First-principles data

GaN, pair made of a silicon-for-gallium substitution and a gallium vacancy, charge 0, spin 1, about C1 symmetry, nucleus: N with 3 Ga at 1.91 to 1.93 Å, 3.6 Å from the atom with the most spin
functional: PBEsol on HSE06 geometries
remark: the ground state is unsure
isotropic part of the nitrogen-14 hyperfine tensor: 12.2 MHz
axial part b of the ¹⁴N hyperfine interaction (A∥ = a_iso + 2b): 14.9 MHz
¹⁴N quadrupole coupling constant e²qQ/h: 2.51 MHz
spin density integrated over the atom's Voronoi cell: 0.659 electrons

AlN, arsenic-for-nitrogen substitution, charge +2, spin 1, about Cs symmetry, nucleus: N with 4 Al at 1.85 to 1.91 Å, 3.13 Å from the atom with the most spin, mean of 2 alike
functional: HSE06
isotropic part of the nitrogen-14 hyperfine tensor: 4.17 MHz
axial part b of the ¹⁴N hyperfine interaction (A∥ = a_iso + 2b): 2.73 MHz
¹⁴N quadrupole coupling constant e²qQ/h: -0.47 MHz
η_EFG: 0.66
spin density integrated over the atom's Voronoi cell: 0.098 electrons
N_s↑ − N_s↓ in the atom's PAW sphere: 0.004 electrons

β-Si3N4, nitrogen vacancy, charge +2, spin 1/2, on the N site with 3 Si at a mean 1.73 Å, about Cs symmetry, nucleus: N with 3 Si at 1.68 to 1.76 Å, 1.68 Å from the atom with the most spin, mean of 2 alike
functional: r2SCAN on HSE06 geometries
remark: this charge is never the stable one; in a test radical the isotropic part was over 25% off the all-electron value
isotropic part of the nitrogen-14 hyperfine tensor: 14.0 MHz
axial part b of the ¹⁴N hyperfine interaction (A∥ = a_iso + 2b): 2.31 MHz

sinoite (Si2N2O), titanium-for-silicon substitution, charge -2, spin 1, about C1 symmetry, nucleus: N with 2 Si at 1.64 Å and 1 Ti at 2.08 Å, 2.08 Å from the atom with the most spin
functional: DD-PBE0 on HSE06 geometries
remark: this charge is never the stable one; the ground state is unsure
isotropic part of the nitrogen-14 hyperfine tensor: -4.21 MHz
axial part b of the ¹⁴N hyperfine interaction (A∥ = a_iso + 2b): 0.23 MHz
¹⁴N quadrupole coupling constant e²qQ/h: 1.31 MHz
spin density integrated over the atom's Voronoi cell: 0.051 electrons

diamond (C), NV center, charge -1, spin 1, about C3v symmetry, nucleus: N with 3 C at 1.47 Å, part of the defect, 2.74 Å from the atom with the most spin
functional: r2SCAN on HSE06 geometries
remark: in a test radical the isotropic part was over 25% off the all-electron value
isotropic part of the nitrogen-14 hyperfine tensor: -2.46 MHz
axial part b of the ¹⁴N hyperfine interaction (A∥ = a_iso + 2b): 0.12 MHz

h-BN (space group P63/mmc), vacancy of B next to a vacancy of N, at the measured lattice, charge -1, spin 1/2, about C2v symmetry, nucleus: N with 3 B at 1.43 to 1.47 Å, 2.49 Å from the atom with the most spin, mean of 2 alike
functional: r2SCAN on HSE06 geometries
remark: in a test radical the isotropic part was over 25% off the all-electron value
isotropic part of the nitrogen-14 hyperfine tensor: 7.81 MHz
axial part b of the ¹⁴N hyperfine interaction (A∥ = a_iso + 2b): 1.24 MHz